DFT (r2SCAN) predicts that IrNbB3(001) surface (Cmcm) (4.7 Å film) has a density of states within about 0.2 eV of the Fermi energy of 0.503 states/eV per atom.
r2SCAN+SOC predicts that SnLaMg (P4/nmm) has a density of states within about 0.2 eV of the Fermi energy of 0.863 states/eV per atom.
DFT (PBEsol) predicts that a (11-20) surface slab of PdCo2La6 (about 14 Å thick ({10-10} on the underlying hexagonal axes), with Y for the outermost La) has a density of states within about 0.2 eV of the Fermi energy of 1.059 states/eV per atom.
DFT (PBEsol) predicts that Rh2SrB2 (Fddd) has a density of states within about 0.2 eV of the Fermi energy of 0.199 states/eV per atom.